DFT-LDA predicts that CsPbI2Br perovskite [P4/mmm, #123] has an electron effective mass of 0.17 m_e.
SCAN predicts that tetragonal KNa3Te2 [P-4m2, #115] has an electron effective mass of 0.25 m_e.
DFT (PBEsol) gives tetragonal HfZr3O8 [I-42m, #121] an electron effective mass of 0.78 m_e.
PBE+D3(BJ) predicts that triclinic Zr2Br5Cl3 [P1, #1] (remark: doubtful) has an electron effective mass of 3.42 m_e.